Calculated properties

Calculations on CrSbSe3 (P2_1/m) with r2SCAN+rVV10 yield an absolute difference between majority- and minority-spin VBM energies of 0.10 eV and a conduction band edge splitting ΔE_c between spin channels of 0.71 eV.
Calculations on F7ReTl2 (C2/c) with DFT-r2SCAN yield an absolute difference between majority- and minority-spin VBM energies of 1.98 eV and a conduction band edge splitting ΔE_c between spin channels of 0.58 eV.
Calculations on Br6CdRbU (P-31c) with r2SCAN+U yield an absolute difference between majority- and minority-spin VBM energies of 2.40 eV and a conduction band edge splitting ΔE_c between spin channels of 0.08 eV.
With DFT-r2SCAN, we obtain for AgCrSe2 (R3m) an absolute difference between majority- and minority-spin VBM energies of 0.11 eV and a conduction band edge splitting ΔE_c between spin channels of 1.02 eV.
With r2SCAN+U, we obtain for MnMoO6Ti (P4_2nm) an absolute difference between majority- and minority-spin VBM energies of 0.82 eV and a conduction band edge splitting ΔE_c between spin channels of 1.19 eV.
With DFT-r2SCAN, we obtain for F6HgNaRb2 (I4/mmm) an absolute difference between majority- and minority-spin VBM energies of 0.23 eV and a conduction band edge splitting ΔE_c between spin channels of 4.06 eV.
Calculations on K3CeBr6 (P21/c) with r2SCAN+U yield an absolute difference between majority- and minority-spin VBM energies of 1.52 eV and a conduction band edge splitting ΔE_c between spin channels of 0.86 eV.
With r2SCAN+rVV10, we obtain for C14H38N4NiO10 (P-1) an absolute difference between majority- and minority-spin VBM energies of 1.14 eV and a conduction band edge splitting ΔE_c between spin channels of 0.00 eV.